Computed values

We ran DFT-LDA on a two-dimensional crystal of Hf₂ZrSe₃Te₃ (Cm) (1L nanosheet) and found that its vacuum work function is 5.15 eV.
We ran DFT-LDA on a (101̄1)-oriented slab of antimony (~11 Å thick, outermost Sb replaced by In) (remark: doubtful: a label or description may not fit the structure that was computed) and found that its vacuum work function is 3.96 eV.
We ran DFT-LDA on a two-dimensional crystal of InSbTe₃ (R3m) (2L) (remark: doubtful) and found that its vacuum work function is 4.57 eV.
When the (010) surface plane of ordered PtGe₀.₅Si₀.₅ (Pmc2₁) (17.9-Å-thick slab) is calculated with r2SCAN meta-GGA, the vacuum work function is 4.66 eV.
When a two-dimensional crystal of ordered Hf₀.₅Ti₀.₅SeTe (P2/m) (2L) is calculated with DFT (PBE), the vacuum work function is 5.00 eV.
We ran DFT (PBE) on the (010) surface plane of SnSi₂CGe₂ (Imm2) (3.9-Å-thick slab) and found that its vacuum work function is 4.40 eV.
We ran DFT (PBE) on the (100) surface plane of CrFe₄ (C2/m) (17.2-Å-thick slab) (remark: doubtful) and found that its vacuum work function is 3.72 eV.
We ran r2SCAN meta-GGA on the (110) surface plane of Hf₄NbC₅ (I4/mmm) (4.6-Å-thick slab) and found that its vacuum work function is 3.04 eV.
We ran r2SCAN meta-GGA on the (100) surface plane of delta-dinickel silicide (5.0-Å-thick slab) and found that its vacuum work function is 4.85 eV. Experimentally, Ni2Si (Pnma) has a work function of 4.94 eV.
We ran DFT (PBE) on the (112̄0) surface plane of copper chromium disulfide (R3m) (5.2-Å-thick slab) and found that its vacuum work function is 5.04 eV.
We ran r2SCAN+rVV10 on a sheet of NbWS4 (Pmma) (1 layer) and found that its vacuum work function is 6.08 eV.
We ran DFT-LDA on a (001)-oriented slab of WNbSi₄ (slab thickness of about 12 Å) and found that its vacuum work function is 4.46 eV.